DFT-HSE06 run on La₂PAs in P4/mmm, (110) facet, 9.1 Å thin film finished: computed E_gap = 0.22 eV
MS-B86bl run on L12 AgCu₃, (111) facet, 4.3 Å thin film finished: computed E_gap = 0.00 eV
WC run on RhCo₄Pt₃ in C2/m finished: computed E_gap = 0.00 eV
DFT-HSE06 run on ZrSnS₄ in Pmn2₁, freestanding sheet, 2-layer-thick film finished: computed E_gap = 1.15 eV
DFT-HSE06 run on RhPt₂ in I4₁/amd, (001) facet, 5.8 Å thin film finished: computed E_gap = 0.00 eV
DFT-HSE06 run on RuAsSe in P2₁, (001) facet, 8.5 Å thin film finished: computed E_gap = 0.00 eV
DFT-HSE06 run on HfTaNb₂C₄ in R3m, (11-20) facet, 4.8 Å thin film finished: computed E_gap = 0.00 eV
DFT-HSE06 run on Y₂ZrCo₂ in Immm finished: computed E_gap = 0.00 eV